Calculated properties

r2SCAN meta-GGA predicts that rhombohedral Sc$_4$Pd$_2$Zn [R-3m, No. 166] has a volume-normalised absorption cross-section of a small spherical particle in water over 400–700 nm of 25 μm²/μm³ and a volume-normalised absorption cross-section of a small spherical particle in water over 700–1350 nm of 7.3 μm²/μm³.
r2SCAN+U predicts that Mn2InPaO6 [R3] has an electric field gradient (EFG) V$_{zz}$ at indium nuclei of 1.75 ×10²¹ V/m², an EFG asymmetry parameter η at the In site of 0.00, an In NQCC (absolute value) of 32.7 MHz and a highest ν$_{NQR}$(In) of 5.46 MHz.
r2SCAN+U+rVV10 gives rhombohedral V$_3$Br$_8$ [R-3m, No. 166] a site-resolved magnetic moment (V) of 2.16 μ_B.
r2SCAN meta-GGA gives tetragonal LaMgPt$_2$Ga [I-4m2, No. 119] (remark: metallic, and in good metals electrons carry most of the heat) a B/G ratio of 4.78, a longitudinal sound velocity v$_L$ of 3.68 km s⁻¹, a transverse acoustic velocity of 1.49 km s⁻¹, an average speed of sound of 1.68 km s⁻¹, a Debye temperature of 184 K and a minimum lattice thermal conductivity κ$_{min}$ of 0.50 W/(m·K).
r2SCAN meta-GGA predicts that hexagonal Sc$_6$CuSn$_2$ [P-62m, No. 189] has a heat of formation of -0.5 eV atom⁻¹.
r2SCAN+rVV10 gives monoclinic CaIn$_6$Te$_{10}$ [C2, No. 5] a CBM effective mass of 0.60 mₑ.
r2SCAN meta-GGA predicts that NbCoRuSn [F-43m] has a Curie point of 267 K, a mean-field critical temperature of 315 K, a Weiss constant θ of 264 K, a magnon band width of 437 meV, a magnon stiffness of 429 meV Å² and an exchange stiffness parameter of 5.5 pJ/m.
r2SCAN meta-GGA gives orthorhombic InGeF$_5$ [Immm, No. 71] a heat of formation of -2.4 eV atom⁻¹.